DFT results

| Crystal | Case | Method | Remark | Electron transfer from the lower layer to the upper [×10¹² cm⁻²] |
|---|---|---|---|---|
| double-layer MoSSe with AbA BcB stacking order and Se-terminated outer surfaces (planes Se, Mo, S, S, Mo, Se) | under a normal load of 8 GPa, stacking sequence read from the bottom, uppercase = anion | r2SCAN+rVV10 | not checked against measurements | 6.22 |